## orthorhombic Ag2La (Imma), r2SCAN-relaxed structure, a < b < c
PBEsol + Boltzmann transport with a constant relaxation time results
remark: the same calculation in r2SCAN missed its lab check on Hall coefficients for a constant mean free path; a component's sign depends on the scattering that is assumed
ordinary Hall coefficient for B ∥ a and ω_cτ ≪ 1 at 295 K (R_H < 0 for electrons): -2.43 ×10⁻¹⁰ m³/C
ordinary low-field Hall coefficient R_H for B ∥ b at 295 K (negative for electrons): -0.621 ×10⁻¹⁰ m³/C
normal Hall coefficient at 295 K in a weak magnetic field parallel to c (negative for n-type conduction): 0.508 ×10⁻¹⁰ m³/C
ordinary ⟨R_H⟩ (295 K, B → 0, orientation average): -0.848 ×10⁻¹⁰ m³/C

## BaZnPb (P63/mmc), r2SCAN structure
HSE06 + Boltzmann transport with a constant mean free path results
remark: the same calculation in r2SCAN missed its lab check; its Fermi surface is small, so slight doping could change this greatly; a component's sign depends on the scattering that is assumed; so anisotropic that a polycrystal's value can lie far from the mean
ordinary Hall coefficient for B ∥ a and ω_cτ ≪ 1 at 295 K (R_H < 0 for electrons): -68.7 ×10⁻¹⁰ m³/C
normal Hall coefficient at 295 K in a weak magnetic field parallel to c (negative for n-type conduction): -69.0 ×10⁻¹⁰ m³/C
ordinary ⟨R_H⟩ (295 K, B → 0, orientation average): -68.8 ×10⁻¹⁰ m³/C

## LiMgPdSb (F-43m), r2SCAN structure
HSE06 + Boltzmann transport with a constant mean free path results
remark: the same calculation in r2SCAN missed its lab check; the lattice has imaginary phonons at 295 K in one or more functionals
weak-field ordinary Hall coefficient at 295 K: 6.79 ×10⁻¹⁰ m³/C

## CsCl-type HgLu (Pm-3m), at the r2SCAN equilibrium geometry
HSE06 + Boltzmann transport with a constant relaxation time results
remark: the same calculation in r2SCAN missed its lab check on Hall coefficients for a constant mean free path
weak-field ordinary Hall coefficient at 295 K: 0.533 ×10⁻¹⁰ m³/C

## cubic In2PdLi (Fm-3m)
RPBE + Boltzmann transport with electron-phonon scattering results
remark: the same calculation in r2SCAN missed its lab check on Hall coefficients for a constant mean free path
weak-field ordinary Hall coefficient at 295 K: 0.546 ×10⁻¹⁰ m³/C
295 K carrier Hall mobility (phonon scattering only): 5.2 cm2/V·s

## orthorhombic In4Pd2Y5 (Pbam), r2SCAN-relaxed structure, c < a < b
LAK + Boltzmann transport with a constant mean free path results
remark: the same calculation in r2SCAN missed its lab check; a component's sign depends on the scattering that is assumed; so anisotropic that a polycrystal's value can lie far from the mean
ordinary Hall coefficient for B ∥ a and ω_cτ ≪ 1 at 295 K (R_H < 0 for electrons): -4.13 ×10⁻¹⁰ m³/C
ordinary low-field Hall coefficient R_H for B ∥ b at 295 K (negative for electrons): 0.348 ×10⁻¹⁰ m³/C
normal Hall coefficient at 295 K in a weak magnetic field parallel to c (negative for n-type conduction): -4.82 ×10⁻¹⁰ m³/C
ordinary ⟨R_H⟩ (295 K, B → 0, orientation average): -2.87 ×10⁻¹⁰ m³/C

## hexagonal Ir3LuB2 (P6/mmm), at the r2SCAN equilibrium geometry
r2SCAN + Boltzmann transport with a constant relaxation time results
remark: this method missed its lab check on Hall coefficients for a constant mean free path; the mean Hall coefficient's sign depends on the scattering that is assumed; so anisotropic that a polycrystal's value can lie far from the mean
ordinary Hall coefficient for B ∥ a and ω_cτ ≪ 1 at 295 K (R_H < 0 for electrons): 2.62 ×10⁻¹⁰ m³/C
normal Hall coefficient at 295 K in a weak magnetic field parallel to c (negative for n-type conduction): -4.98 ×10⁻¹⁰ m³/C
ordinary ⟨R_H⟩ (295 K, B → 0, orientation average): 0.086 ×10⁻¹⁰ m³/C

## orthorhombic Zn5Rh8B4 (Cmmm), r2SCAN-relaxed structure, c < a < b
HSE06 + Boltzmann transport with a constant mean free path results
remark: the same calculation in r2SCAN missed its lab check; so anisotropic that a polycrystal's value can lie far from the mean
ordinary Hall coefficient for B ∥ a and ω_cτ ≪ 1 at 295 K (R_H < 0 for electrons): 3.11 ×10⁻¹⁰ m³/C
ordinary low-field Hall coefficient R_H for B ∥ b at 295 K (negative for electrons): 2.72 ×10⁻¹⁰ m³/C
normal Hall coefficient at 295 K in a weak magnetic field parallel to c (negative for n-type conduction): -1.22 ×10⁻¹⁰ m³/C
ordinary ⟨R_H⟩ (295 K, B → 0, orientation average): 1.54 ×10⁻¹⁰ m³/C

## tetragonal MgLaSi2 (I41/amd), at the r2SCAN equilibrium geometry
r2SCAN + Boltzmann transport with a constant relaxation time results
remark: this method missed its lab check on Hall coefficients for a constant mean free path; so anisotropic that a polycrystal's value can lie far from the mean
ordinary Hall coefficient for B ∥ a and ω_cτ ≪ 1 at 295 K (R_H < 0 for electrons): -3.45 ×10⁻¹⁰ m³/C
normal Hall coefficient at 295 K in a weak magnetic field parallel to c (negative for n-type conduction): -4.42 ×10⁻¹⁰ m³/C
ordinary ⟨R_H⟩ (295 K, B → 0, orientation average): -3.78 ×10⁻¹⁰ m³/C

## monoclinic RuLaSi2 (P21/m), r2SCAN-relaxed structure, b < a < c
r2SCAN + Boltzmann transport with a constant mean free path results
remark: this method missed its lab check; a component's sign depends on the scattering that is assumed
ordinary ⟨R_H⟩ (295 K, B → 0, orientation average): 1.85 ×10⁻¹⁰ m³/C

## cubic TlSr (Pm-3m), at the r2SCAN equilibrium geometry
HSE06 + Boltzmann transport with a constant mean free path results
remark: the same calculation in r2SCAN missed its lab check
weak-field ordinary Hall coefficient at 295 K: -0.057 ×10⁻¹⁰ m³/C

## tetragonal Rh4YB4 (P42/nmc), at the r2SCAN equilibrium geometry
PBEsol + Boltzmann transport with a constant relaxation time results
remark: the same calculation in r2SCAN missed its lab check on Hall coefficients for a constant mean free path
ordinary Hall coefficient for B ∥ a and ω_cτ ≪ 1 at 295 K (R_H < 0 for electrons): -0.866 ×10⁻¹⁰ m³/C
normal Hall coefficient at 295 K in a weak magnetic field parallel to c (negative for n-type conduction): -2.69 ×10⁻¹⁰ m³/C
ordinary ⟨R_H⟩ (295 K, B → 0, orientation average): -1.48 ×10⁻¹⁰ m³/C